{"compound": "RhMg2H5", "space_group": "#129", "method": "r²SCAN", "electron density-of-states effective mass [m₀]": 0.95, "Nc at 300 K [cm⁻³]": 2.3e+19, "splitting between the lowest and second-lowest conduction bands [eV]": 0.00, "effective mass of a hole (m*h) [m₀]": 2.6, "hole density-of-states effective mass [m₀]": 4.6, "effective valence band density of states (300 K) [cm⁻³]": 2.5e+20}
{"compound": "Rb3La2DySe6", "space_group": "C2/m", "method": "r²SCAN+rVV10", "electron density-of-states effective mass [m₀]": 1.4, "Nc at 300 K [cm⁻³]": 4.2e+19, "splitting between the lowest and second-lowest conduction bands [eV]": 0.25, "effective mass of a hole (m*h) [m₀]": 1.0, "hole density-of-states effective mass [m₀]": 1.8, "effective valence band density of states (300 K) [cm⁻³]": 6.1e+19}
{"compound": "C3H5CuIN3S", "space_group": "#14", "method": "r²SCAN+rVV10", "electron density-of-states effective mass [m₀]": 5.3, "Nc at 300 K [cm⁻³]": 3e+20, "splitting between the lowest and second-lowest conduction bands [eV]": 0.00, "effective mass of a hole (m*h) [m₀]": 25, "hole density-of-states effective mass [m₀]": 21, "effective valence band density of states (300 K) [cm⁻³]": 2.4e+21}
{"compound": "ordered Mg0.75Zn0.25O", "space_group": "#47", "method": "r²SCAN", "electron density-of-states effective mass [m₀]": 0.34, "Nc at 300 K [cm⁻³]": 4.9e+18, "splitting between the lowest and second-lowest conduction bands [eV]": 4.42, "effective mass of a hole (m*h) [m₀]": 1.7, "hole density-of-states effective mass [m₀]": 3.1, "effective valence band density of states (300 K) [cm⁻³]": 1.3e+20}
{"compound": "K4La3PuTe8", "space_group": "R-3m", "method": "r²SCAN+rVV10", "electron density-of-states effective mass [m₀]": 8.1, "Nc at 300 K [cm⁻³]": 5.8e+20, "energy offset of the next same-spin conduction band [eV]": 0.00, "ΔE from CBM to opposite-spin CBM [eV]": 0.75, "effective mass of a hole (m*h) [m₀]": 3.6, "hole density-of-states effective mass [m₀]": 1.6}
{"compound": "EuKP4O12", "space_group": "#14", "method": "r²SCAN", "electron density-of-states effective mass [m₀]": 18, "Nc at 300 K [cm⁻³]": 1.9e+21, "energy offset of the next same-spin conduction band [eV]": 0.00, "ΔE from CBM to opposite-spin CBM [eV]": 3.79, "effective mass of a hole (m*h) [m₀]": 41, "hole density-of-states effective mass [m₀]": 12}
{"compound": "Na3Tl3CoO8", "space_group": "R-3m", "method": "r²SCAN", "electron density-of-states effective mass [m₀]": 0.69, "Nc at 300 K [cm⁻³]": 1.4e+19, "energy offset of the next same-spin conduction band [eV]": 1.18, "ΔE from CBM to opposite-spin CBM [eV]": 0.73, "effective mass of a hole (m*h) [m₀]": 3.2, "hole density-of-states effective mass [m₀]": 4.9}
{"compound": "IrBaK2O5", "space_group": "#71", "method": "r²SCAN", "electron density-of-states effective mass [m₀]": 8.8, "Nc at 300 K [cm⁻³]": 6.6e+20, "energy offset of the next same-spin conduction band [eV]": 0.02, "effective mass of a hole (m*h) [m₀]": 4.6, "hole density-of-states effective mass [m₀]": 7.5, "effective valence band density of states (300 K) [cm⁻³]": 5.1e+20}
{"compound": "CoAsP", "space_group": "#4", "method": "r²SCAN", "electron density-of-states effective mass [m₀]": 2.8, "Nc at 300 K [cm⁻³]": 1.2e+20, "splitting between the lowest and second-lowest conduction bands [eV]": 0.00, "effective mass of a hole (m*h) [m₀]": 0.63, "hole density-of-states effective mass [m₀]": 1.6, "effective valence band density of states (300 K) [cm⁻³]": 4.9e+19}
{"compound": "C8H15F6N2P", "space_group": "#11", "method": "r²SCAN+rVV10", "electron density-of-states effective mass [m₀]": 7.7, "Nc at 300 K [cm⁻³]": 5.3e+20, "splitting between the lowest and second-lowest conduction bands [eV]": 0.00, "effective mass of a hole (m*h) [m₀]": 29, "hole density-of-states effective mass [m₀]": 14, "effective valence band density of states (300 K) [cm⁻³]": 1.3e+21}
{"compound": "LiGaSnF6", "space_group": "P312", "method": "r²SCAN", "electron density-of-states effective mass [m₀]": 0.77, "Nc at 300 K [cm⁻³]": 1.7e+19, "splitting between the lowest and second-lowest conduction bands [eV]": 1.18, "effective mass of a hole (m*h) [m₀]": 1.2, "hole density-of-states effective mass [m₀]": 1.8, "effective valence band density of states (300 K) [cm⁻³]": 6.1e+19}
{"compound": "C14H12BrN5O2", "space_group": "#2", "method": "r²SCAN+rVV10", "electron density-of-states effective mass [m₀]": 11, "Nc at 300 K [cm⁻³]": 8.7e+20, "splitting between the lowest and second-lowest conduction bands [eV]": 0.00, "effective mass of a hole (m*h) [m₀]": 12, "hole density-of-states effective mass [m₀]": 9.4, "effective valence band density of states (300 K) [cm⁻³]": 7.3e+20}
{"compound": "CuAs4S3Cl", "space_group": "#57", "method": "r²SCAN+rVV10", "electron density-of-states effective mass [m₀]": 0.87, "Nc at 300 K [cm⁻³]": 2e+19, "splitting between the lowest and second-lowest conduction bands [eV]": 0.10, "effective mass of a hole (m*h) [m₀]": 1.8, "hole density-of-states effective mass [m₀]": 1.2, "effective valence band density of states (300 K) [cm⁻³]": 3.4e+19}
{"compound": "C14H12BClN2O2", "space_group": "#12", "method": "r²SCAN+rVV10", "electron density-of-states effective mass [m₀]": 14, "Nc at 300 K [cm⁻³]": 1.4e+21, "splitting between the lowest and second-lowest conduction bands [eV]": 0.54, "effective mass of a hole (m*h) [m₀]": 27, "hole density-of-states effective mass [m₀]": 18, "effective valence band density of states (300 K) [cm⁻³]": 1.9e+21}
{"compound": "In2CdPo4", "space_group": "#82", "method": "r²SCAN+rVV10", "electron density-of-states effective mass [m₀]": 0.042, "Nc at 300 K [cm⁻³]": 2.1e+17, "splitting between the lowest and second-lowest conduction bands [eV]": 1.10, "effective mass of a hole (m*h) [m₀]": 0.39, "hole density-of-states effective mass [m₀]": 0.90, "effective valence band density of states (300 K) [cm⁻³]": 2.1e+19}
{"compound": "C11H15N5O6", "space_group": "#4", "method": "r²SCAN+rVV10", "electron density-of-states effective mass [m₀]": 7.4, "Nc at 300 K [cm⁻³]": 5.1e+20, "splitting between the lowest and second-lowest conduction bands [eV]": 0.00, "effective mass of a hole (m*h) [m₀]": 10, "hole density-of-states effective mass [m₀]": 6.5, "effective valence band density of states (300 K) [cm⁻³]": 4.2e+20}
{"compound": "TlCsSO4", "space_group": "#63", "method": "r²SCAN", "electron density-of-states effective mass [m₀]": 0.65, "Nc at 300 K [cm⁻³]": 1.3e+19, "splitting between the lowest and second-lowest conduction bands [eV]": 0.86, "effective mass of a hole (m*h) [m₀]": 1.4, "hole density-of-states effective mass [m₀]": 2.6, "effective valence band density of states (300 K) [cm⁻³]": 1e+20}
{"compound": "C15H17NO4", "space_group": "#2", "method": "r²SCAN+rVV10", "electron density-of-states effective mass [m₀]": 7.9, "Nc at 300 K [cm⁻³]": 5.6e+20, "splitting between the lowest and second-lowest conduction bands [eV]": 0.01, "effective mass of a hole (m*h) [m₀]": 11, "hole density-of-states effective mass [m₀]": 11, "effective valence band density of states (300 K) [cm⁻³]": 8.6e+20}
{"compound": "Sr3B2Se6", "space_group": "#15", "method": "r²SCAN+rVV10", "electron density-of-states effective mass [m₀]": 3.1, "Nc at 300 K [cm⁻³]": 1.4e+20, "splitting between the lowest and second-lowest conduction bands [eV]": 0.00, "effective mass of a hole (m*h) [m₀]": 1.3, "hole density-of-states effective mass [m₀]": 3.4, "effective valence band density of states (300 K) [cm⁻³]": 1.6e+20}
{"compound": "NpCaNaBr6", "space_group": "#163", "method": "r²SCAN+rVV10", "electron density-of-states effective mass [m₀]": 29, "Nc at 300 K [cm⁻³]": 3.9e+21, "energy offset of the next same-spin conduction band [eV]": 0.00, "ΔE from CBM to opposite-spin CBM [eV]": 0.84, "effective mass of a hole (m*h) [m₀]": 37, "hole density-of-states effective mass [m₀]": 12}
{"compound": "VPbLiO5", "space_group": "#15", "method": "r²SCAN", "electron density-of-states effective mass [m₀]": 1.2, "Nc at 300 K [cm⁻³]": 3.1e+19, "splitting between the lowest and second-lowest conduction bands [eV]": 1.74, "effective mass of a hole (m*h) [m₀]": 5.9, "hole density-of-states effective mass [m₀]": 9.0, "effective valence band density of states (300 K) [cm⁻³]": 6.7e+20}
{"compound": "PuSrTl2S4", "space_group": "#10", "method": "r²SCAN+rVV10", "electron density-of-states effective mass [m₀]": 7.0, "Nc at 300 K [cm⁻³]": 4.6e+20, "energy offset of the next same-spin conduction band [eV]": 0.04, "effective mass of a hole (m*h) [m₀]": 0.70, "hole density-of-states effective mass [m₀]": 0.77, "effective valence band density of states (300 K) [cm⁻³]": 1.7e+19}
{"compound": "Li2ZrBr6", "space_group": "P-31m", "method": "r²SCAN+rVV10", "electron density-of-states effective mass [m₀]": 10, "Nc at 300 K [cm⁻³]": 8.4e+20, "splitting between the lowest and second-lowest conduction bands [eV]": 0.03, "effective mass of a hole (m*h) [m₀]": 1.3, "hole density-of-states effective mass [m₀]": 2.5, "effective valence band density of states (300 K) [cm⁻³]": 1e+20}
{"compound": "CoAcH6", "space_group": "#166", "method": "r²SCAN", "electron density-of-states effective mass [m₀]": 2.1, "Nc at 300 K [cm⁻³]": 7.4e+19, "splitting between the lowest and second-lowest conduction bands [eV]": 3.02, "effective mass of a hole (m*h) [m₀]": 12, "hole density-of-states effective mass [m₀]": 33, "effective valence band density of states (300 K) [cm⁻³]": 4.7e+21}